V_Si near the nitrided SiO2/4H-SiC interface on the polar faces, 1.3 Å into the 4H-SiC from interface 2, the C face, (000-1), of 4H-SiC against nitrided SiO2, at a site bonded to 2 C + 2 N
functional: r²SCAN
remark: one site in one model; shallow levels aren't counted; the defect moves or rebonds away from this site; includes a wider rearrangement of the stack
trap charge state in equilibrium with EF at Ev of 4H-SiC: 2 e
thermodynamically stable charge state with the Fermi level at the 4H-SiC CBM: -2 e